Q: What does r2SCAN ΔSCF on r2SCAN+rVV10 geometries give for a surface Rh atom (bonded to 9 Rh, and to O of the adsorbate; 0.1 Å above the adsorbate-free surface's top heavy atom; one of 3 alike) beside intact adsorbed O3 on bare Rh(111) slab (adsorbed at an areal density of 1.01/nm²) (remark: at best metastable, as a reacted form is lower)?
A: The Rh 3d5/2 core-level binding energy (CLBE, Fermi-level reference, aligned to one measured peak) is 307.29 eV, the Rh 3d5/2 BE shift from the substrate signal is 0.07 eV, the Rh 3d5/2 core-level shift excluding final-state screening, relative to the same line of the substrate is -0.06 eV and the final-state (screening) contribution to the Rh 3d5/2 binding energy shift from the substrate line is 0.13 eV.

Task: estimate the HSE06-D3(BJ)//r2SCAN+rVV10 result for the etch step CH3Cl(g) → CH3 (on 1 O) + Cl (on 1 Mg) (CH3Cl breaking its C-Cl bond) on bare (100) surface of MgO (periodic slab with a lateral area of 1.41 nm²) (remark: not checked against measurements).
Answer: energy change on adsorption of the intact reactant (negative if bound) -0.47 eV and product energy relative to the separated reactants -0.49 eV

Task: estimate the HSE06-D3(BJ)//r2SCAN+rVV10 result for the reaction Mo(NMe2)4 → Mo(NMe2)3* + NMe2* (with further changes of bonds; Mo(NMe2)4 = tetrakis(dimethylamido)molybdenum) on monoclinic ZrO2(-111), hydroxylated (4.5 bridging OH per nm²) (lateral cell area: 1.33 nm²) (remark: not checked against measurements; other bonds change too).
Answer: energy change of reaction from isolated reactants to adsorbed products -3.25 eV

Q: What does ωB97M-V//ωB97X-D3(BJ) give for the gas-phase dissociative ionization e⁻ + YMe2 → YMe⁺ + CH3 + 2 e⁻ (remark: not checked against measurements)?
A: The thermodynamic threshold energy at 0 K is 8.50 eV.

Task: estimate the ωB97M-V//PBE0-D3(BJ) in PySCF result for the gas-phase reaction TaF4(OSiMe3) → TaF4 + OSiMe3 (remark: not checked against measurements).
Answer: bond dissociation enthalpy (BDE) at 298 K 517.6 kJ mol⁻¹

Q: What does r2SCAN+rVV10 give for the reaction SiMe2(NMe2)2 → C6H17N2Si* + H* (by C-H scission; SiMe2(NMe2)2 = bis(dimethylamino)dimethylsilane) on Co(0001) (clean surface) (lateral cell area: 0.84 nm²) (remark: not checked against measurements)?
A: The ΔE_rxn (separated reactants → adsorbed products, surface annealed) is -1.62 eV.

Q: What does rev-vdW-DF2 give for a ScSi(130) slab (Cmcm) (outer planes as cut: Si/Si/Sc/Sc at depths of 0.0/1.3/1.7/2.1 Å, axes: 4.0 × 9.9 × 3.7 Å) (remark: not checked against measurements)?
A: The surface formation energy (at mid-range chemical potentials) is 2.53 J m-2, the surface formation energy (Si-poor limit) is 2.84 J m-2 and the surface formation energy (Si-rich limit) is 2.21 J m-2.

Task: estimate the ωB97X-D3(BJ) result for gaseous Si(NEtMe)(OMe)2 (name: (ethylmethylamido)dimethoxosilicon).
Answer: Hirshfeld charge q(Si) 0.36 e, sum of Hirshfeld atomic charges over the ethylmethylamido ligand -0.06 e, Hirshfeld charge per OMe ligand -0.14 e, Hirshfeld spin density on Si 0.69, ethylmethylamido Hirshfeld spin population 0.14 and ρ_spin(Hirshfeld) per OMe ligand 0.1

Task: estimate the HSE06-D3(BJ)//r2SCAN+rVV10 result for the reaction C3H7Cl2Si* + H* → C3H8 + Cl2Si* at a full inhibitor layer of trichloro(propyl)silane (bound by Si(nPr)Cl3 + H* → SiC3H7Cl2* + HCl; 2.5 per nm²) on amorphous HfO2 with 6.7 OH/nm² (lateral cell area: 1.19 nm²) (remark: r2SCAN+rVV10 missed its lab check on layers' densities and losses; a lower path may exist; one patch of a glass that a learned potential made).
Answer: barrier height 2.53 eV

Q: What does LDA give for Zn and Si co-doped wurtzite GaN (16.7% and 16.7% of cation sites, respectively) ((0001) film, 0% biaxial strain, one Ga32Zn8Si8N48 SQS) (remark: the same calculation in r2SCAN+rVV10 missed its lab check)?
A: The ε∞,⊥ is 5.61 and the extraordinary component of the high-frequency dielectric tensor, E ∥ c is 5.81.

Q: What does DD-RSH-CAM give for a P substitutional on Se in cristobalite-like GeSe2 (I-42d) (remark: this method missed its lab check)?
A: The most positive thermodynamically stable charge state is 1 e and the lower limit of the stable charge states is -1 e.

Q: What does BEEF-vdW on rev-vdW-DF2 geometries give for an ordered monolayer of the thiol C6H6S (R-SH → RS* + ½ H2, R = phenyl) on bare TiN(100) surface (packing density 3.74 molecules/nm², 1 per supercell) (remark: this kind of calculation missed its lab check; such changes were mostly too negative)?
A: The ΔWF upon coating is 1.00 eV.